Simulation summary

## interstitial hydrogen near the interface between amorphous Al2O3 and the underlying amorphous InGaZnO4, 5.2 Å inside a-Al2O3 from interface 2, coordinated by 1 O (q = +1) or 3 Al (q = -1)
TASK results
remark: one site in one model; one charge is only metastable; the same calculation in HSE06 missed its lab check
+1/0 CTL referenced to the VBM of amorphous InGaZnO4: 4.77 eV

## defect complex of an oxygen vacancy and an added hydrogen atom near the a-SiO2/a-InGaZnO4 heterointerface (model 2), z = 6.4 Å into amorphous InGaZnO4, with z = 0 at interface 2
TASK results
remark: one site in one model; the glass itself may hold the carrier; the passivant doesn't stay bonded at the defect; includes a wider rearrangement of the stack; the same calculation in HSE06 missed its lab check
+3/+1 CTL referenced to the VBM of amorphous InGaZnO4: 2.17 eV